Computed values

Within r²SCAN+rVV10, a (1 0 1) slab of Ba2MnS3 (barium manganese sulfide) in #62 (top layer Mn, then 2 S, from the bulk band edges) is found to have an electron affinity χ of 2.91 eV. A (1 0 0) slab of La2NiAgZn intermetallic in #11 (top layer Zn, then Ag) was studied in r2SCAN, where its isotropic surface stress f (tensile positive) equals 0.3 N/m.